| formula | case | theory | remark | abs(E_vac(top face) − E_vac(bottom face)) [eV] | ionization potential change ΔI compared with the bare slab (bulk valence band top to vacuum level, both faces averaged) [eV] |
|---|---|---|---|---|---|
| unsupported 6-cation-layer HfO2 (100) slab cleaved from the antipolar Pbca phase | indexed on a 10.0 × 5.2 × 5.0 Å cell, with 4 H2O taken up on each face per 26 Å² cell | HSE06 on r2SCAN+rVV10 geometries | not checked against measurements; some molecules are loosely bound and turn easily; sensitive to the arrangement of H | 0.01 | 0.05 |